TM gives tetragonal FeCaSrGeO<sub>6</sub> (I-4m2) a net spin moment of 0.40 μB per atom. PBEsol gives rhombohedral CoGaF<sub>6</sub> (R-3) (uniaxially strained by +1.5% along [0001], zero transverse strain) a net spin moment of 0.50 μB per atom. r2SCAN gives YbMn2Sn2 (I4/mmm) (remark: not the ground state; 4f moments left out) a net spin moment of 1.60 μB per atom. vdW-DF2 predicts that tetragonal MnWAs (P4/nmm) (remark: not the ground state) has a net spin moment of 0.83 μB per atom. r2SCAN gives trigonal CrCdKBr<sub>6</sub> (P312) a net spin moment of 0.33 μB per atom. LDA gives tetragonal CoNbSe<sub>2</sub> (P-4m2) (+3.6% isotropic strain within the (001) plane) a net spin moment of 0.07 μB per atom. TASK gives cubic C<sub>4</sub>H<sub>12</sub>Br<sub>4</sub>FeP (F-43m) a net spin moment of 0.23 μB per atom. rev-vdW-DF2 gives rhombohedral Sn<sub>3</sub>MnO<sub>8</sub> (R-3m) (using the MnPt<sub>3</sub>O<sub>8</sub> cell parameters) a net spin moment of 0.25 μB per atom. r2SCAN predicts that tetragonal Ru<sub>2</sub>Mn<sub>2</sub>Ti<sub>2</sub>ZrHf (P-4m2) (remark: doubtful) has a net spin moment of 0.17 μB per atom. r²SCAN+rVV10+SOC gives ZrCrSe4 (P2/m) a net spin moment of 0.40 μB per atom. PBEsol gives cubic MnNaCsH<sub>6</sub> (F-43m) a net spin moment of 0.33 μB per atom. HSE06 gives rhombohedral V<sub>2</sub>TaHfO<sub>6</sub> (R3) (under 20 GPa) a net spin moment of 0.10 μB per atom. LDA+U gives orthorhombic PdCo<sub>2</sub>SiO<sub>4</sub> (Fmm2) (-1.5% isotropic strain within the (001) plane) a net spin moment of 0.75 μB per atom. PBEsol gives orthorhombic FeAl<sub>2</sub>V (Cccm) a net spin moment of 0.41 μB per atom. RS-DDH predicts that rhombohedral NiO (R-3m) (under uniaxial strain of -0.75% in the [1-100] direction) has a net spin moment of 0.00 μB per atom. vdW-DF predicts that orthorhombic Ni<sub>4</sub>P<sub>2</sub>O<sub>9</sub> (Pnma) has a net spin moment of 0.52 μB per atom. r2SCAN gives Pd3NiAu2 (P4/mmm) (on the lattice of Pd3NiCu2) a net spin moment of 0.23 μB per atom. r2SCAN predicts that a sheet of VBr3 has a net spin moment of 0.50 μB per atom. r2SCAN predicts that tetragonal Al<sub>4</sub>Nb<sub>2</sub>Dy (I4/mmm) has a net spin moment of 0.70 μB per atom. PBEsol gives Ba2SrFe3O9 (P-3m1) (+0.75% shear strain between [11-20] and [1-100]) a net spin moment of 0.70 μB per atom. PBEsol predicts that tetragonal Ru<sub>2</sub>NdAsP (I4mm) has a net spin moment of 0.69 μB per atom. HSE06 predicts that trigonal In<sub>4</sub>CuCo<sub>3</sub> (P3m1) has a net spin moment of 0.76 μB per atom. PBEsol predicts that hexagonal Mg<sub>6</sub>FeGe<sub>2</sub> (P-62m) (-4.5% isotropic strain within the (11-20) plane) has a net spin moment of 0.16 μB per atom. r2SCAN gives L12 Sn<sub>3</sub>U (remark: not the ground state; doubtful) a net spin moment of 0.62 μB per atom. v2-sregTM gives tetragonal CoIrRu<sub>4</sub>Si<sub>2</sub> (P-4m2) a net spin moment of 0.22 μB per atom. rMS-RPBEl predicts that Ti4NbCo5 (P4/mmm) (remark: doubtful) has a net spin moment of 0.39 μB per atom. HSE06 gives monoclinic NiOF<sub>3</sub> (C2/m) (under uniaxial strain of -1.6% in the [010] direction) a net spin moment of 0.40 μB per atom. PBEsol gives orthorhombic VBiSe<sub>4</sub> (Pnna) (using the BiTaSe<sub>4</sub> cell parameters) a net spin moment of 0.03 μB per atom. r2SCAN gives Cd2MnPN4 (Amm2) (on the lattice of Zn2MnPN4) a net spin moment of 0.00 μB per atom. HSE06 gives orthorhombic VAg<sub>3</sub>Se<sub>4</sub> (Ima2) a net spin moment of 0.05 μB per atom. PBEsol predicts that tetragonal PtUAs<sub>2</sub> (P4/nmm) has a net spin moment of 0.27 μB per atom. PBEsol predicts that trigonal Pt<sub>2</sub>Co<sub>4</sub>Fe<sub>2</sub>Mn (P3m1) (+2% isotropic strain within the (0001) plane) has a net spin moment of 1.71 μB per atom.